| compound | symmetry | system | method | remark | result |
|---|---|---|---|---|---|
| HgNbTa2 | #129 | (0 0 1) surface | RPBE | - | RPBE adsorption energy of H 0.25 eV; ΔE_ads(OH) at the RPBE level 0.62 eV; RPBE adsorption energy of H relative to that of OH -0.37 eV |
| Sc3HfN | P3m1 | - | r²SCAN | - | density 5.64 g/cm^3; formation energy with respect to competing phases 68 meV per atom; atomization energy per atom 5.46 eV/atom; total DOS at the Fermi energy 0.52 per eV per atom |
| LiS2Sc | #166 | - | r²SCAN+rVV10 | - | elastic shear modulus 42 GPa; E-modulus 102 GPa |
| CoGa2Ru | #225 | (1 1 0) surface | r²SCAN | on (110), O next to Co, H to Ru | DFT-r2SCAN reaction barrier for H2O dissociation starting from the free molecule and clean surface 0.50 eV; ΔE‡_diss(H2O*, r²SCAN) 0.93 eV; r²SCAN transition state energy for dissociative chemisorption of H2O 0.5 eV |
| AlP | #10 | - | r²SCAN | - | net magnetization 0.00 Bohr magnetons per atom |
| Ca5S4Te | #166 | - | r²SCAN | - | K_0 56 GPa |
| Ba6F42KSi6Ta | #148 | (11-20) surface | r²SCAN | - | E_surf 0.28 J m⁻² |
| Co2Nb2NiSi3Ti | #62 | - | r²SCAN, Reuss's bound at 300 K | - | bulk modulus (Reuss bound) at 300 K calculated with r²SCAN 210.5 GPa |
| In2Cr3O12 | P213 | (100) surface, no spin | r²SCAN | - | E_surf 0.62 J m⁻² |
| InAlO3 | R3c | interstitial H | the study of a defect (r²SCAN, against HSE06's band edges) | - | defect formation enthalpy at mid-gap E_F under the growth conditions most favourable to the defect 0.59 eV |
| La2CoZnB | P4/nmm | - | r²SCAN+rVV10 | - | volume per atom 20.1 Å³ per atom |
| LiLaC | P4/mmm | - | r²SCAN+rVV10 | - | volume per atom 20.1 Å³ per atom |